Computed values

r2SCAN+rVV10 predicts that C15 YRh2(100) deposited on tetragonal WO3(001) has a shortest distance across of 2.16 Å and an interface dipole of -2.84 eV.